[DFT-HSE06] Sc₄NS in C2/m, no. 12: calculated band gap Eg = 0.00 eV
[DFT-r2SCAN] low-temperature LiGaSi₂O₆ clinopyroxene: enthalpy of formation = -2.71 eV/atom
[r2SCAN+rVV10] PaHBrCl in R3m, no. 160: Pa–H nearest-neighbor distance = 2.21 angstrom, Pa–Cl nearest-neighbor distance = 2.89 angstrom, H–Br nearest-neighbor distance = 3.00 angstrom
[DFT-HSE06] VPO4·2H2O in P21/c: calculated minimum vertical gap between the valence and conduction bands = 3.11 eV